## La₂ZnNiO₆ (space group P2₁/c)
Meep, on r2SCAN+U with the gap of HSE06 results
wire-grid extinction ratio at 365 nm: 24.9 dB
wire-grid transmittance at 365 nm: 65 %

## coesite (SiO₂)
time-dependent r2SCAN results
main peak of electron energy loss by TDDFT: 24.9 eV

## pyrite-type MgTe₂
DFT-HSE06 results
formation energy: -0.72 eV/atom

## (131) NdNiSi₂ surface (space group Cmcm), no spin
DFT-r2SCAN results
work function: 3.77 eV

## (0001) TaNb₂VTe₈ surface (space group P3̄m1)
DFT-r2SCAN results
surface energy: 0.05 J/m2

## ZnGa₂GeN₄ (space group I4̄2m)
DFT-r2SCAN results
electronic permittivity: 5.56
lowest optical vibration at Γ: 181 cm⁻¹
highest vibration at Γ, with the longitudinal shift: 785 cm⁻¹
mean frequency of the polar vibrations: 519 cm⁻¹

## PtGe₂ (space group Pnnm)
isotropic Eliashberg theory in r2SCAN results
superconducting temperature by isotropic Eliashberg theory: 0.5 K

## (101) orthorhombic perovskite SrZrO₃ surface (space group Pnma)
DFT-r2SCAN results
surface energy: 1.26 J/m2

## monoclinic Gd₂MoO₆
Boltzmann equation in the hybrid HSE06 results
share of the lattice thermal conductivity that is tunnelling between modes at 300 K by the Boltzmann equation in HSE06: 23.15 %
mean width of the phonons, as a share of their frequency, at 300 K by the Boltzmann equation in HSE06: 2.65 %

## Al2TeSe4 (space group I4/m)
derived from AMSET without the carriers' screening of phonons (r2SCAN's bands fitted to HSE06's, with spin-orbit coupling), and from the phonons' Boltzmann equation (r2SCAN+rVV10) results
peak figure of merit with electrons at 300 K for the calculated lattice: 0.0393

## Ga₂GeTe (space group I4̄2d)
r2SCAN+rVV10 results
lattice thermal conductivity along a at 300 K by the Boltzmann equation in r2SCAN: 11.06 W/(m K)
lattice thermal conductivity along b at 300 K by the Boltzmann equation in r2SCAN: 11.06 W/(m K)
lattice thermal conductivity along c at 300 K by the Boltzmann equation in r2SCAN: 9.56 W/(m K)
free path beyond which half of the heat is carried at 300 K by the Boltzmann equation in r2SCAN: 91.1 nm
mean lattice thermal conductivity with one isotope of each element at 300 K by the Boltzmann equation in r2SCAN: 10.89 W/(m K)
share of the heat-carrying phonons' scattering that is by four-phonon collisions at 300 K by the Boltzmann equation in r2SCAN: 10.9 %

## CePd5Ag2 (space group I4/mmm), (116) surface
r2SCAN+rVV10 results
surface energy: 1.63 J/m2